Relaxed structures from a DFT study of In on Hf's site near the interface of amorphous HfO2 on amorphous In2O3

They can include metastable forms and reference structures, such as a clean host or a free molecule. Learned potentials proposed many of the starting structures, and made any amorphous part.

A periodic cell (Hf79In105O316, charge +1), relaxed in HSE06:
500
Lattice="11 11 0 -11 11 0 0 0 26.2338" pbc="T T T"
O -0.132 9.499 0.032
O -0.129 20.492 0.036
O -1.484 7.164 0.31
Hf -3.285 8.113 0.251
Hf 7.706 8.116 0.255
O -5.211 9.455 0.296
O 5.775 9.453 0.311
Hf -5.437 16.513 0.346
O -1.49 18.171 0.307
O -0.02 4.534 0.41
Hf -5.451 5.512 0.352
O -0.021 15.537 0.417
O 3.854 6.441 0.535
O 3.848 17.457 0.53
In 1.773 5.669 0.614
In -1.178 11.232 0.634
In 9.819 11.223 0.642
O -9.954 11.847 0.571
O 1.046 11.86 0.568
In 1.773 16.673 0.61
O -3.263 11.846 0.734
O 7.729 11.835 0.748
O 2.711 3.664 0.999
O 2.711 14.67 0.995
O -8.259 9.707 1.111
O 2.719 9.73 1.103
In 4.18 8.31 1.343
In 0.757 2.887 1.405
In -6.767 8.308 1.378
In -5.263 11.345 1.401
In 5.727 11.344 1.415
In 0.76 13.891 1.413
O -4.501 7.13 1.634
O 6.521 7.105 1.625
O -7.205 12.285 1.61
O 3.788 12.289 1.62
O -2.355 9.332 1.698
O 8.64 9.331 1.717
O -1.1 1.954 1.909
In -0.271 8.335 1.911
O -1.095 12.956 1.916
In -0.28 19.333 1.921
In -3.048 13.857 2.034
In 7.946 13.855 2.042
O 1.513 7.254 2.075
O -5.41 15.611 2.117
O 5.575 15.618 2.124
O 1.492 18.239 2.078
In -8.882 11.171 2.453
In 2.108 11.175 2.459
O -4.868 13.022 2.626
O 6.124 13.027 2.637
In -6.785 14.086 2.693
In 4.212 14.082 2.708
O 1.018 4.774 2.883
O 1.022 15.757 2.898
O -2.699 4.718 2.978
O -2.691 15.711 2.995
O 0.227 10.171 3.084
O 0.22 21.173 3.084
O 1.363 1.967 3.283
O 4.195 7.618 3.333
O -5.343 10.218 3.254
O 5.661 10.245 3.299
O 1.359 12.966 3.295
In -4.41 5.907 3.436
O -6.806 7.595 3.358
In -3.514 9.217 3.367
In 7.487 9.239 3.391
In -4.4 16.915 3.424
In -0.833 5.334 3.608
In -0.824 16.333 3.613
O -0.936 7.438 3.743
In 2.37 6.479 3.783
In 2.361 17.474 3.786
O -0.928 18.436 3.757
In -0.702 1.463 3.933
In -0.704 12.463 3.945
O -2.731 13.036 4.108
O 8.262 13.027 4.118
O 3.504 4.543 4.159
O 3.505 15.523 4.172
O -3.791 7.565 4.465
O 7.217 7.572 4.464
O -8.308 10.591 4.494
O 2.691 10.6 4.527
In 1.592 3.637 4.632
In -4.636 11.982 4.561
In 6.362 11.998 4.591
O -6.62 13.051 4.637
O 4.387 13.035 4.671
In 1.599 14.622 4.656
O -0.545 3.438 4.765
In -6.77 9.084 4.837
In 4.223 9.091 4.821
O -0.541 14.442 4.803
O -3.076 10.466 4.945
In 0.809 9.605 5.04
O 7.881 10.452 5.022
In 0.819 20.623 5.046
O 2.246 8.066 5.286
O 2.243 19.069 5.291
O -4.56 5.009 5.413
O -4.57 16.034 5.398
In -2.683 14.591 5.534
In -2.665 3.579 5.559
O 1.299 5.606 5.562
In -2.013 7.519 5.631
O 1.3 16.602 5.563
In -2.005 18.526 5.633
O -0.29 0.485 5.69
O -1.749 5.491 5.667
O -0.271 11.483 5.7
O -1.767 16.497 5.665
In 4.812 14.747 5.821
In -6.196 14.763 5.8
O -5.879 10.727 6.134
In -7.756 11.908 6.101
O 5.12 10.736 6.207
In 3.23 11.905 6.152
O -4.297 13.42 6.208
O 6.731 13.387 6.262
O 1.868 2.577 6.393
O 1.848 13.554 6.422
O -0.62 8.903 6.453
O -0.614 19.911 6.467
O -6.342 7.948 6.599
O 4.659 7.957 6.576
In -1.978 10.551 6.663
In 9.016 10.555 6.699
In -0.208 4.974 7.007
In 2.63 6.75 6.979
In -0.228 15.948 6.983
In 2.641 17.732 6.967
In -4.965 6.362 7.134
In 6.04 6.38 7.1
O 4.202 5.252 7.219
O -3.386 7.884 7.163
O 7.62 7.905 7.163
O 4.188 16.237 7.209
O -1.32 3.135 7.431
O -6.762 13.386 7.445
In 0.388 1.624 7.489
O -9.065 10.915 7.547
In 0.347 12.603 7.529
O 4.238 13.373 7.482
O -1.35 14.135 7.457
O 1.93 10.933 7.635
In -5.239 9.348 7.836
In 5.75 9.388 7.796
In -4.979 12.38 7.836
In 6.041 12.409 7.929
O 1.593 5.043 8.135
O -3.566 10.783 8.052
O 1.55 15.989 8.13
O 7.481 10.787 8.231
O -0.908 6.451 8.312
O -0.924 17.446 8.295
O -0.844 11.11 8.39
O 10.238 11.12 8.35
In 2.983 3.628 8.528
O 1.698 18.655 8.54
In 0.432 20.254 8.535
O -3.701 5.17 8.592
O 1.696 7.708 8.552
In 0.405 9.297 8.585
In 2.973 14.619 8.551
O -3.74 16.19 8.613
O -6.253 10.955 8.94
O 5.943 7.733 9.03
In -2.712 7.189 9.063
O -5.048 7.665 9.069
O 4.767 10.988 9.058
In -2.715 18.193 9.061
O 1.556 2.165 9.336
In -2.258 3.565 9.338
O 1.487 13.19 9.357
In -2.302 14.512 9.358
In -8.294 11.338 9.529
In 2.665 11.387 9.617
O -4.361 13.388 9.566
O 6.663 13.422 9.622
In 0.714 6.083 9.716
O -1.406 8.87 9.679
In 0.688 17.048 9.685
O -1.398 19.904 9.671
O -0.498 4.367 9.982
In -2.346 10.797 9.982
In 8.91 10.938 9.973
O 4.066 15.248 10.142
O -0.593 15.397 10.072
In -4.991 15.456 10.147
O 4.028 4.169 10.196
In 6.06 15.482 10.166
O -9.582 9.955 10.345
O 1.389 9.991 10.43
O -1.577 1.877 10.61
O -1.687 12.814 10.633
O -4.282 9.97 10.778
In -5.343 11.761 10.789
In 5.499 11.82 10.91
In 5.483 7.913 11.018
In 0.439 2.921 11.099
O -3.075 7.322 11.145
In -5.333 8 11.12
In 0.343 13.882 11.096
O -3.115 18.349 11.136
O 3.563 18.427 11.244
O -3.139 4.308 11.296
O 3.464 7.397 11.274
O -7.309 12.032 11.259
O 3.547 12.253 11.327
O -3.238 15.247 11.328
O 0.436 7.174 11.442
O 0.435 18.137 11.407
O 1.641 4.787 11.539
O 5.961 9.829 11.496
O 1.674 15.718 11.548
O -5.261 5.909 11.697
O 5.67 5.929 11.662
In -1.323 8.273 11.802
In -1.328 19.273 11.782
In 1.973 19.596 11.812
In 1.939 8.621 11.877
In 3.666 16.414 11.933
In 3.605 5.387 11.992
O 8.91 10.273 12.005
O -1.961 10.278 12.055
O 6.84 12.245 12.336
In -2.739 13.574 12.447
In 8.347 13.649 12.417
O -4.264 12.147 12.465
In -3.344 5.913 12.708
O 0.928 12.587 12.727
In -3.388 16.9 12.68
O 1.128 1.741 12.75
O -0.761 3.685 12.865
In -7.815 13.095 12.941
O -0.786 14.684 12.9
In 0.191 16.51 12.891
In 0.212 5.532 12.982
O -5.18 8.671 13.146
In 2.993 13.291 13.088
O -6.609 14.709 13.135
O 4.467 14.697 13.098
In -3.805 10.235 13.219
In 7.101 10.362 13.194
O 0.201 20.044 13.202
O 0.208 9.072 13.297
In -0.503 11.009 13.303
O -1.511 6.803 13.384
O -1.545 17.796 13.375
O -7.906 9.044 13.513
O 3.119 9.136 13.53
In 10.196 10.769 13.652
O 6.062 8.585 13.858
O -1.739 12.543 14.013
O 9.287 12.573 14
O 3.76 6.17 14.127
O 3.977 17.068 14.134
O -3.843 14.346 14.193
O 7.216 14.417 14.183
O 1.629 14.857 14.218
O 1.476 4.093 14.289
Hf 0.174 2.64 14.538
O -4.413 16.876 14.452
O -4.27 5.972 14.552
O 8.856 9.372 14.646
O -7.316 11.941 14.571
O 3.672 12.005 14.587
Hf 0.088 13.655 14.614
Hf -6.498 8.062 14.664
O -2.289 9.269 14.667
In -8.794 10.402 14.737
O 0.784 17.378 14.699
O 0.751 6.514 14.772
Hf 4.223 8.071 14.805
Hf -5.599 15.199 14.841
Hf 5.426 15.289 14.786
In 2.249 10.487 14.881
O 0.522 0.542 15.116
Hf -0.562 8.057 15.133
O -4.119 11.305 15.149
O 6.93 11.335 15.104
O 0.494 11.559 15.133
Hf -0.594 18.89 15.175
O 6.246 8.511 15.3
Hf 2.358 5.48 15.547
Hf 2.445 16.466 15.494
Hf -3.075 13.148 15.642
Hf 7.978 13.191 15.627
O -1.3 3.571 15.67
O 1.24 8.866 15.735
O -1.362 14.567 15.692
O 1.109 19.857 15.715
O -4.873 8.374 15.815
O 3.546 3.845 15.943
O 3.618 14.836 15.915
O -7.218 9.728 16.067
O 3.871 9.743 16.123
Hf -6.1 11.584 16.205
Hf 4.944 11.661 16.215
O -1.725 17.409 16.245
O -1.788 6.505 16.254
O -5.141 13.534 16.276
O 5.918 13.585 16.253
In -3.85 17.748 16.323
O 3.305 18.173 16.274
Hf -3.858 6.811 16.43
O 3.313 7.179 16.423
Hf -2.934 10.034 16.474
Hf 8.093 10.024 16.503
O 0.953 2.455 16.566
O -1.858 11.773 16.596
O 9.204 11.754 16.59
O 0.894 13.451 16.609
O -5.286 5.327 16.685
O -5.307 16.253 16.68
O -0.976 9.3 16.885
O -1.147 19.98 16.954
Hf -1.599 4.721 17.276
Hf -1.666 15.694 17.331
Hf 2.308 19.57 17.314
Hf 0.125 0.85 17.425
O 1.706 5.053 17.41
Hf 0.084 11.786 17.411
O 1.789 16.038 17.361
O -2.957 3.214 17.474
O 7.258 8.429 17.504
Hf 2.206 8.525 17.469
O -4.773 10.677 17.472
O 6.317 10.864 17.48
O -3.007 14.157 17.499
O -7.396 12.102 17.626
O 3.63 12.155 17.605
Hf 2.584 14.11 17.644
Hf 2.572 3.138 17.67
O -3.2 8.352 17.752
O 1.482 10.413 17.916
O -9.663 10.346 17.992
Hf -4.77 14.953 18.032
Hf 6.249 14.973 18.001
O 0.779 18.445 18.108
O -3.356 5.599 18.24
O 0.62 7.478 18.164
O -3.353 16.54 18.317
O -6.605 14.374 18.588
O 4.417 14.405 18.559
O -0.41 4.43 18.8
Hf -1.128 8.608 18.822
O 8.529 10.191 18.817
O -2.526 10.352 18.824
O -0.368 15.444 18.768
O -0.937 1.54 19.044
O 1.492 1.684 18.956
O -0.92 12.548 19.045
O 1.496 12.678 18.954
Hf -0.833 19.597 18.957
O -7.806 9.047 19.148
Hf -4.44 9.66 19.129
Hf 6.544 9.664 19.08
O 3.157 9.052 19.239
Hf 1.252 16.803 19.326
Hf 1.185 5.808 19.401
O -5.163 7.829 19.391
Hf -8.089 11.138 19.404
Hf 2.911 11.155 19.402
O 5.809 7.875 19.521
O 3.106 6.301 19.575
O 2.147 14.881 19.626
O 3.171 17.256 19.611
O 2.126 3.892 19.662
O -2.008 18.291 19.845
O -1.967 7.18 19.919
O -6.04 10.699 19.941
O 4.963 10.75 19.878
Hf 0.241 13.928 20.129
O -4.894 15.443 20.113
O 6.133 15.454 20.081
Hf 0.221 2.917 20.155
Hf -3.864 6.378 20.23
Hf -3.875 17.397 20.211
O -0.519 9.871 20.261
Hf 8.943 11.527 20.431
Hf -2.053 11.574 20.441
O -0.464 20.969 20.369
Hf -6.974 7.686 20.515
Hf 4.104 14.652 20.527
Hf 4.003 7.654 20.563
O -3.787 12.781 20.628
O 7.216 12.771 20.607
Hf -6.91 14.636 20.554
O 0.428 18.492 20.568
O 0.486 7.394 20.684
O -7.343 12.67 20.812
O 3.653 12.687 20.804
O 7.185 10.219 21.04
O -3.804 10.22 21.066
O 0.267 4.879 21.199
O -9.039 10.714 21.243
O 1.913 10.735 21.225
O 0.295 15.926 21.152
O -2.577 5.107 21.301
O -1.395 13.452 21.342
O -2.569 16.138 21.284
O -1.406 2.422 21.352
O 5.444 6.587 21.538
O -5.533 6.657 21.513
Hf 5.633 11.75 21.524
Hf -5.356 11.748 21.563
Hf 0.828 9.077 21.754
Hf -3.568 14.492 21.843
Hf 7.44 14.461 21.844
Hf -1.112 17.538 21.844
Hf 0.864 20.091 21.803
Hf -1.111 6.508 21.866
O 1.096 2.445 22.003
O 3.191 4.694 21.996
O -3.202 7.554 22.028
O 1.102 13.468 21.99
O 3.204 15.687 21.979
O -3.203 18.553 22.025
O 2.764 19.059 22.047
O 2.759 8.059 22.088
O 5.38 13.825 22.136
O -5.629 13.827 22.165
O -1.666 11.093 22.384
O 9.278 11.101 22.399
O -1 8.491 22.664
O 4.261 10.913 22.732
O -0.999 19.504 22.666
O -6.733 10.917 22.757
Hf -8.503 12.062 22.828
Hf 2.495 12.068 22.813
Hf -2.954 9.53 22.902
Hf 8.019 9.533 22.899
Hf 1.319 4.423 23.029
Hf 1.322 15.447 22.986
O 0.689 17.478 23.123
O -4.56 4.772 23.189
O 0.656 6.43 23.208
O -4.545 15.766 23.219
Hf -0.766 1.741 23.286
Hf -0.757 12.764 23.281
Hf -4.547 6.794 23.392
Hf 6.439 6.794 23.382
O -4.211 11.296 23.525
O 6.772 11.288 23.534
O -2.78 13.748 23.504
O 8.211 13.744 23.52
O -4.852 8.826 23.641
O 6.126 8.822 23.63
Hf -6.573 15.39 23.642
Hf 4.427 15.387 23.631
O -10.17 11.55 23.809
O 0.838 11.58 23.824
O -7.997 13.809 23.834
O 3.02 13.803 23.826
O -1.757 6.231 23.937
O 1.122 9.007 23.856
O -1.711 17.236 23.922
O 1.137 20.006 23.872
O -0.238 3.603 24.007
O 4.536 6.425 24.003
Hf 2.589 7.289 24.046
O -0.228 14.634 23.985
O 4.538 17.428 23.978
Hf 2.596 18.288 24.029
O 2.495 5.201 24.509
Hf 5.011 10.296 24.549
O 2.489 16.207 24.478
Hf -5.978 10.284 24.559
Hf -0.545 7.839 24.718
Hf -0.552 18.856 24.718
O -2.437 8.974 24.815
O 8.551 8.977 24.813
O -7.509 8.915 24.935
O 3.484 8.916 24.949
O -7.85 11.444 24.883
O 3.156 11.443 24.87
O -1.622 12.102 25.019
O 9.372 12.084 25.028
Hf -3.549 12.741 25.1
Hf 7.446 12.727 25.111
In -1.584 4.667 25.311
In -1.572 15.678 25.309
O -4.13 6.551 25.42
O -4.12 17.558 25.408
Hf 1.745 10.146 25.531
O -6.01 14.884 25.53
O 4.984 14.892 25.526
O 1.237 7.298 25.625
Hf -9.238 10.135 25.555
O -5.499 12.109 25.594
O 5.494 12.109 25.606
O 1.228 18.274 25.599
In -7.425 13.246 25.893
In 3.568 13.246 25.891
O -3.123 3.536 26.188
O -3.116 14.55 26.181

A periodic cell (Hf79In105O316, net moment 1 μB), relaxed in HSE06:
500
Lattice="11 11 0 -11 11 0 0 0 26.2338" pbc="T T T"
O -0.125 9.496 0.037
O -0.122 20.494 0.039
Hf -3.288 8.123 0.247
Hf -5.472 5.531 0.342
Hf 5.515 5.544 0.325
O -1.489 7.172 0.313
Hf 7.707 8.126 0.252
O -5.206 9.47 0.29
O 5.789 9.475 0.291
O -1.49 18.177 0.312
O -0.023 4.534 0.411
O -0.02 15.532 0.406
O 3.817 6.483 0.545
O 3.831 17.478 0.533
In -1.172 11.232 0.632
In 9.825 11.228 0.643
O -9.951 11.849 0.576
O 1.049 11.853 0.57
In 1.761 16.68 0.634
In 1.754 5.684 0.65
O -3.262 11.842 0.733
O 7.734 11.839 0.744
O 2.704 3.674 1.002
O 2.707 14.676 0.993
O -8.248 9.71 1.12
O 2.744 9.717 1.115
In 0.755 2.892 1.419
In -6.745 8.318 1.402
In 4.24 8.325 1.402
In -5.268 11.362 1.395
In 5.726 11.361 1.401
In 0.757 13.889 1.41
O -4.533 7.162 1.634
O 6.452 7.166 1.625
O -7.214 12.293 1.61
O 3.781 12.296 1.611
O -2.361 9.331 1.704
O 8.638 9.33 1.715
O -1.102 1.956 1.915
In -0.293 8.339 1.925
O -1.101 12.957 1.912
In -0.292 19.338 1.931
In -3.052 13.866 2.025
In 7.947 13.869 2.04
O 1.481 7.255 2.108
O -5.443 15.642 2.096
O 5.56 15.638 2.114
O 1.483 18.248 2.091
In -8.888 11.17 2.463
In 2.108 11.169 2.461
O -4.88 13.045 2.617
O 6.117 13.045 2.623
In -6.799 14.1 2.692
In 4.2 14.092 2.696
O 1.007 4.766 2.889
O -2.708 15.743 2.938
O 1.006 15.761 2.888
O -2.708 4.744 2.957
O 0.211 10.174 3.084
O 0.213 21.173 3.089
O -5.357 10.232 3.242
O 1.353 1.964 3.295
O 5.637 10.242 3.26
O 1.351 12.964 3.289
In -4.423 5.919 3.432
O -6.816 7.605 3.38
O 4.181 7.614 3.383
In -3.531 9.229 3.368
In 7.464 9.24 3.378
In -4.424 16.92 3.416
In -0.843 5.333 3.62
In -0.846 16.328 3.603
In 2.349 6.481 3.812
O -0.951 7.436 3.758
In 2.346 17.482 3.8
O -0.936 18.43 3.76
In -0.72 1.463 3.943
In -0.72 12.463 3.941
O -2.75 13.055 4.103
O 8.247 13.051 4.111
O 3.485 4.54 4.167
O 3.487 15.533 4.164
O -3.805 7.576 4.464
O 7.206 7.572 4.452
O -8.332 10.591 4.509
O 2.661 10.594 4.522
In -4.659 11.992 4.557
In 6.339 12.001 4.569
O 4.36 13.041 4.649
O -6.64 13.051 4.638
In 1.583 14.623 4.646
In 1.577 3.629 4.653
O -0.56 3.44 4.768
O -0.556 14.441 4.784
In -6.792 9.087 4.863
In 4.198 9.091 4.868
O -3.1 10.483 4.944
In 0.785 9.606 5.047
O 7.876 10.481 4.972
In 0.791 20.62 5.06
O 2.222 8.068 5.315
O 2.225 19.071 5.306
O -4.581 5.023 5.406
O -4.581 16.027 5.391
In -2.685 3.579 5.571
O 1.28 5.598 5.573
In -2.032 7.512 5.637
In -2.698 14.583 5.557
O 1.288 16.599 5.564
In -2.025 18.511 5.635
O -0.313 0.48 5.699
O -1.765 5.485 5.68
O -0.301 11.48 5.696
O -1.777 16.482 5.653
In -6.206 14.761 5.804
In 4.791 14.756 5.805
O -5.909 10.724 6.139
In -7.79 11.909 6.115
In 3.199 11.907 6.14
O 5.071 10.724 6.18
O -4.315 13.409 6.216
O 6.689 13.403 6.231
O 1.818 2.558 6.42
O 1.813 13.551 6.411
O -0.646 8.899 6.458
O -0.65 19.907 6.463
O -6.361 7.948 6.625
O 4.628 7.955 6.63
In -2.003 10.547 6.666
In 8.98 10.548 6.686
In -0.229 4.951 7.026
In 2.616 6.744 7.004
In -0.237 15.94 6.98
In 2.614 17.743 6.987
In -4.982 6.355 7.144
In 6.024 6.373 7.123
O 4.19 5.243 7.218
O -3.401 7.868 7.172
O 7.603 7.863 7.16
O 4.169 16.241 7.211
O -1.357 3.117 7.429
O -6.786 13.375 7.444
O -1.36 14.125 7.45
In 0.338 1.579 7.533
In 0.332 12.589 7.533
O 4.206 13.388 7.451
O -9.108 10.91 7.572
O 1.888 10.925 7.625
In -5.003 12.368 7.844
In -5.255 9.338 7.86
In 5.692 9.376 7.876
In 5.989 12.388 7.871
O 1.581 5.03 8.139
O -3.588 10.77 8.054
O 7.392 10.774 8.098
O 1.544 16.003 8.134
O -0.916 6.43 8.334
O -0.953 17.422 8.289
O -0.868 11.103 8.392
O 10.126 11.103 8.395
In 2.957 3.604 8.541
O 1.642 18.677 8.538
O -3.712 5.15 8.589
O 1.672 7.695 8.571
In 0.389 9.288 8.595
In 2.964 14.627 8.552
O -3.738 16.153 8.601
In 0.369 20.285 8.582
O -6.269 10.942 8.952
O 4.687 10.998 9.008
In -2.72 7.169 9.072
O -5.052 7.652 9.089
O 5.961 7.702 9.081
In -2.739 18.177 9.071
O 1.534 2.141 9.357
In -2.281 3.49 9.353
O 1.496 13.185 9.359
In -2.303 14.503 9.361
In -8.305 11.32 9.552
In 2.649 11.374 9.62
O -4.373 13.367 9.573
O 6.605 13.399 9.588
In 0.703 6.052 9.733
O -1.42 8.859 9.686
In 0.654 17.062 9.678
O -1.44 19.869 9.698
O -0.508 4.31 9.959
In -2.355 10.787 9.992
In 8.626 10.808 10.023
O -0.581 15.378 10.054
In -4.992 15.454 10.144
O 4.024 4.157 10.185
O 4.063 15.222 10.154
In 6.053 15.488 10.163
O -9.581 9.938 10.372
O 1.364 9.992 10.444
O -1.697 1.797 10.614
O -1.683 12.8 10.632
O -4.283 9.968 10.786
In -5.344 11.761 10.806
In 5.554 11.881 10.847
O 6.605 10.035 10.872
In 0.413 2.891 11.11
In -5.322 7.987 11.143
In 5.656 8.016 11.127
In 0.359 13.886 11.1
O -3.066 7.296 11.157
O 3.569 7.478 11.237
O -3.081 18.314 11.162
O -3.161 4.255 11.298
O -7.309 12.029 11.27
O 3.586 12.177 11.342
O -3.22 15.227 11.318
O 3.569 18.415 11.258
O 0.458 7.178 11.444
O 0.436 18.122 11.419
O 1.655 4.805 11.516
O 5.701 5.915 11.628
O 1.68 15.704 11.562
O -5.255 5.896 11.709
In -1.312 8.258 11.812
In -1.315 19.267 11.82
In 1.974 19.578 11.834
In 3.639 5.446 11.946
In 1.984 8.607 11.861
In 3.667 16.402 11.944
O -1.957 10.265 12.067
O 8.979 10.266 12.093
In -2.721 13.567 12.444
In 8.318 13.585 12.427
O -4.255 12.148 12.482
O 6.72 12.249 12.465
In -3.32 5.868 12.711
O 0.955 12.582 12.717
In -3.39 16.872 12.687
O 1.142 1.748 12.755
O -0.761 3.679 12.85
In -7.806 13.12 12.941
O -0.768 14.666 12.898
In 0.201 16.498 12.91
In 0.236 5.523 12.985
In 7.091 10.308 13.137
In 3.03 13.257 13.073
O -6.589 14.72 13.111
O 4.473 14.693 13.104
O -5.168 8.672 13.16
O 5.822 8.668 13.19
In -3.79 10.232 13.234
O 0.238 20.017 13.237
O 0.201 9.059 13.31
In -0.469 11.007 13.279
O -1.495 6.776 13.38
O -1.537 17.763 13.396
O -7.887 9.038 13.523
O 3.101 9.102 13.55
In 10.219 10.753 13.703
O -1.725 12.531 14.007
O 9.311 12.577 14.014
O 3.805 6.181 14.072
O 3.99 17.06 14.144
O -3.803 14.417 14.194
O 7.246 14.432 14.194
O 1.635 14.857 14.233
O 1.492 4.112 14.284
O -4.483 16.967 14.427
Hf 0.189 2.656 14.533
O -4.257 5.978 14.551
O -7.302 11.946 14.565
O 3.673 12.008 14.597
Hf 0.112 13.637 14.618
Hf -6.489 8.05 14.673
Hf 4.457 8.101 14.665
O -2.291 9.239 14.698
O 8.902 9.335 14.66
In -8.776 10.402 14.734
O 0.807 17.377 14.71
O 0.768 6.523 14.771
Hf -5.601 15.228 14.815
Hf 5.446 15.28 14.79
In 2.278 10.453 14.88
O 0.553 0.559 15.129
Hf -0.538 8.063 15.14
O 6.955 11.328 15.1
O 0.517 11.541 15.12
O -4.1 11.306 15.15
Hf -0.58 18.88 15.188
Hf 2.413 5.545 15.514
O 6.387 8.581 15.545
Hf 2.459 16.455 15.5
Hf -3.062 13.155 15.625
Hf 7.996 13.171 15.63
O -1.284 3.575 15.67
O -1.336 14.554 15.693
O 1.107 19.879 15.738
O -4.883 8.364 15.837
O 1.242 8.864 15.76
O 3.567 3.873 15.919
O 3.637 14.827 15.922
O -7.212 9.732 16.075
O 3.95 9.743 16.061
Hf -6.088 11.589 16.199
Hf 4.971 11.638 16.194
O 5.94 13.587 16.249
O -1.721 17.379 16.243
O -1.762 6.512 16.263
O 3.41 7.214 16.34
O -5.129 13.533 16.252
In -3.826 17.732 16.308
O 3.305 18.173 16.281
Hf -3.839 6.815 16.425
Hf -2.911 10.047 16.487
Hf 8.067 9.983 16.479
O 0.962 2.477 16.568
O 9.215 11.718 16.585
O -1.842 11.788 16.59
O 0.915 13.422 16.611
O -5.266 5.325 16.683
O -5.271 16.241 16.673
O -0.942 9.349 16.911
O -1.171 19.928 16.977
Hf -1.585 4.722 17.271
Hf -1.65 15.674 17.333
Hf 2.319 19.576 17.317
Hf 0.134 0.859 17.418
O 1.764 5.094 17.395
Hf 2.297 8.508 17.424
Hf 0.107 11.746 17.401
O 1.804 16.023 17.366
O -2.936 3.206 17.479
O -4.759 10.683 17.473
O 6.334 10.856 17.492
O -2.994 14.143 17.492
Hf 2.585 3.169 17.643
O 7.26 8.4 17.565
O -7.388 12.105 17.616
O 3.667 12.145 17.604
Hf 2.608 14.088 17.636
O -3.175 8.356 17.748
O 1.549 10.403 17.895
O -9.675 10.346 18.012
Hf -4.753 14.944 18.025
Hf 6.268 14.967 17.996
O 0.797 18.439 18.114
O -3.342 5.599 18.238
O 0.678 7.497 18.158
O -3.333 16.526 18.328
O -6.592 14.373 18.574
O 4.435 14.402 18.56
O -0.375 4.441 18.78
Hf -1.079 8.606 18.828
O 8.535 10.174 18.837
O -2.515 10.353 18.83
O -0.352 15.432 18.771
O 1.507 1.696 18.949
O -0.926 1.545 19.04
O -0.894 12.531 19.038
O 1.517 12.659 18.955
Hf -0.811 19.6 18.968
Hf -4.426 9.66 19.125
Hf 6.546 9.692 19.113
O 3.211 9.041 19.228
O -7.798 9.051 19.152
Hf 1.268 16.795 19.323
Hf 1.214 5.823 19.383
O -5.152 7.829 19.39
Hf -8.081 11.149 19.396
Hf 2.934 11.147 19.391
O 2.142 3.903 19.647
O 3.141 6.294 19.585
O 5.835 7.895 19.57
O 2.163 14.87 19.623
O 3.186 17.252 19.62
O -1.986 18.282 19.848
O -1.95 7.184 19.915
O -6.029 10.704 19.934
O 4.978 10.775 19.894
Hf 0.239 2.926 20.145
Hf 0.261 13.915 20.119
O -4.884 15.442 20.109
O 6.15 15.456 20.081
Hf -3.85 6.381 20.223
Hf -3.859 17.395 20.211
O -0.495 9.879 20.262
Hf 8.96 11.53 20.433
Hf -2.041 11.577 20.434
O -0.454 20.978 20.386
Hf -6.965 7.689 20.517
Hf -6.9 14.643 20.54
Hf 4.115 14.654 20.523
Hf 4.022 7.652 20.58
O -3.777 12.782 20.622
O 7.231 12.777 20.61
O 0.446 18.501 20.577
O 0.498 7.408 20.673
O -7.33 12.676 20.805
O 3.662 12.695 20.816
O -3.8 10.221 21.066
O 7.193 10.235 21.059
O 0.311 15.929 21.148
O 0.283 4.889 21.187
O -9.023 10.717 21.242
O 1.938 10.723 21.224
O -1.388 2.429 21.348
O -2.562 5.113 21.299
O -1.381 13.453 21.331
O -2.561 16.142 21.295
O -5.52 6.661 21.516
Hf 5.645 11.767 21.543
O 5.458 6.569 21.559
Hf -5.349 11.75 21.554
Hf 0.847 9.078 21.764
Hf -3.558 14.491 21.841
Hf 7.455 14.469 21.839
Hf -1.098 17.544 21.844
Hf 0.877 20.099 21.811
Hf -1.097 6.515 21.859
O 1.113 2.453 21.995
O 3.204 4.694 21.99
O -3.19 7.56 22.023
O 1.111 13.466 21.988
O 3.215 15.688 21.978
O -3.189 18.56 22.024
O 2.772 8.05 22.102
O 5.395 13.834 22.142
O 2.777 19.057 22.057
O -5.618 13.831 22.159
O -1.661 11.094 22.379
O 9.285 11.109 22.404
O -0.989 8.497 22.665
O 4.273 10.915 22.736
O -0.989 19.509 22.675
O -6.723 10.924 22.755
Hf -8.494 12.067 22.824
Hf 2.505 12.065 22.809
Hf -2.948 9.535 22.898
Hf 8.028 9.537 22.903
Hf 1.329 4.431 23.019
Hf 1.33 15.448 22.981
O 0.687 17.476 23.131
O -4.545 4.776 23.192
O 0.661 6.435 23.204
O -4.525 15.756 23.233
Hf -0.755 1.748 23.283
Hf -0.747 12.762 23.273
Hf -4.53 6.794 23.391
Hf 6.47 6.784 23.391
O -4.203 11.293 23.524
O 6.782 11.289 23.541
O -2.768 13.736 23.494
O 8.222 13.746 23.516
O -4.845 8.825 23.643
O 6.138 8.815 23.634
Hf -6.561 15.389 23.634
Hf 4.437 15.389 23.627
O -10.162 11.551 23.798
O 0.845 11.574 23.812
O -7.984 13.809 23.832
O 3.03 13.802 23.823
O -1.756 6.238 23.935
O 1.132 9.002 23.867
O -1.72 17.243 23.924
O 1.147 20.005 23.881
O -0.227 3.611 24
O 4.567 6.416 24.045
O -0.224 14.636 23.976
O 4.556 17.428 23.992
Hf 2.606 18.287 24.04
Hf 2.602 7.285 24.065
O 2.508 5.202 24.494
O 2.5 16.208 24.468
Hf -5.971 10.287 24.559
Hf 5.021 10.293 24.554
Hf -0.541 7.844 24.72
Hf -0.546 18.858 24.725
O -2.433 8.981 24.816
O 8.557 8.984 24.82
O -7.501 8.918 24.937
O 3.494 8.919 24.943
O -7.847 11.445 24.885
O 3.159 11.44 24.874
O -1.61 12.096 25.015
O 9.385 12.092 25.028
Hf -3.538 12.735 25.096
Hf 7.456 12.731 25.109
In -1.578 4.67 25.305
In -1.572 15.676 25.299
O -4.124 6.554 25.427
O -4.106 17.55 25.427
Hf 1.763 10.134 25.546
O -6.02 14.893 25.534
O 4.982 14.902 25.528
O 1.235 7.29 25.63
Hf -9.227 10.133 25.564
O -5.496 12.12 25.588
O 5.497 12.125 25.597
O 1.23 18.268 25.604
In -7.429 13.253 25.893
In 3.569 13.251 25.885
O -3.113 3.535 26.182
O -3.101 14.532 26.166
